Simulation summary

Within r2SCAN meta-GGA, tetragonal Mn-Co-Ni compound MnCo$_5$Ni$_2$ [No. 139] (cell parameters taken from MnCo$_5$Pt$_2$) is found to have a magnetization M of 1.83 μB/atom.